Simulation summary

Task: estimate the TM result for tetragonal Mg₂RhAu₄ (I4/mmm).
Answer: formation energy -0.3 eV/atom

Task: estimate the SevenNet-l3i5 (machine-learned potential) result for cubic BaLaSc₂O₆ (Fm3̄m).
Answer: formation energy -3.1 eV/atom

Task: estimate the vdW-DF2 result for tetragonal SrMgTiPt₂ (I4̄m2).
Answer: formation energy -1.0 eV/atom

Task: estimate the MS0 result for trigonal SrMgCu₂Ge₂ (P3̄m1) (remark: doubtful: it includes the strain energy of another functional's geometry).
Answer: formation energy -0.4 eV/atom

Q: What does PET-OMat-S (machine-learned potential) give for Na2CuAg3Cl6 (C2)?
A: The formation energy is -1.0 eV/atom.

Q: What does DFT-LDA give for orthorhombic ZrNbAl₂Ga₂ (Imm2)?
A: The formation energy is -0.4 eV/atom.

Experimentally, VB (Cmcm) has a formation enthalpy of -138.49 kJ/mol (298 K).
Q: What does DFT-LDA give for tetragonal VB (I4₁/amd) (remark: doubtful: it includes the strain energy of another functional's geometry)?
A: The formation energy is -0.9 eV/atom.

Task: estimate the N12 result for cubic CoAlSi (F4̄3m).
Answer: formation energy -0.5 eV/atom

Q: What does hybrid DFT (HSE06) give for YTiC (P4/nmm)?
A: The formation energy is -0.3 eV/atom.

Q: What does DFT (PBEsol) give for Au7Cu (Fmmm)?
A: The formation energy is 0.0 eV/atom.

Q: What does optB86b-vdW give for trigonal TiIrAl₃ (P3m1)?
A: The formation energy is -0.5 eV/atom.

Q: What does r²SCAN+D3(BJ) give for rhombohedral BiAs₃S₂Te₄ (R3m)?
A: The formation energy is -0.1 eV/atom.

Q: What does DFT (PBEsol) give for VCo3Al2 (P4/mmm)?
A: The formation energy is -0.5 eV/atom.

Q: What does r²SCAN+SOC give for monoclinic Cs₂Zn₂SnTe₄ (C2/m)?
A: The formation energy is -0.8 eV/atom.

Task: estimate the r²SCAN+D3(BJ) result for monoclinic SrPb₂Br₅Cl (Cm) (remark: doubtful: it includes the strain energy of another functional's geometry).
Answer: formation energy -1.7 eV/atom

Task: estimate the PET-OMat-S (machine-learned potential) result for tetragonal Mo₂RuNi (I4/mmm).
Answer: formation energy 0.0 eV/atom

Task: estimate the DFT (PBEsol) result for rhombohedral BaNiCl₆ (R3̄m).
Answer: formation energy -1.2 eV/atom

Task: estimate the DFT (r2SCAN) result for tetragonal Cu₂InO₄ (I4₁/a).
Answer: formation energy -1.1 eV/atom

Q: What does RPA@r²SCAN give for tetragonal Ti₄Al₃Ag (I4/mmm)?
A: The formation energy is -0.3 eV/atom.

Task: estimate the DFT (r2SCAN) result for tetragonal TbRu₂B₂ (I4/mmm).
Answer: formation energy -0.5 eV/atom

Q: What does DFT (r2SCAN) give for tetragonal Hf₂Si₂SeS (P4mm)?
A: The formation energy is -1.2 eV/atom.

Q: What does N12 give for orthorhombic Ba₂Al₃Sn (Pmm2)?
A: The formation energy is -0.2 eV/atom.

Q: What does DFT (r2SCAN) give for orthorhombic Be₄TeSe₃ (Amm2)?
A: The formation energy is -0.7 eV/atom.

Q: What does r²SCAN+rVV10 give for rhombohedral CuTaO₃ (R3̄c) (remark: doubtful: it includes the strain energy of another functional's geometry)?
A: The formation energy is -2.3 eV/atom.